DFT results

CuPtPd (space group P3m1), (0001) slab by RPBE -> adsorption energy of O by RPBE 1.69 eV, adsorption energy of OH by RPBE 1.13 eV, adsorption energy of O less that of OH by RPBE 0.56 eV